orthorhombic TaVMo (space group Imma), shear strain of +2.4% between the [010] and [001] directions by TM -> density of states N(E) averaged over approximately E$_F$ ± 0.2 eV 0.469 states/eV per atom
Ca2MnMoO6 (space group I4/m) by PBEsol (remark: doubtful) -> V/N 11 Å³/atom